Simulation summary

Cd2Hg2ZnS5 in Imm2
functional: DFT (LDA)
volume: 23 Å³ per atom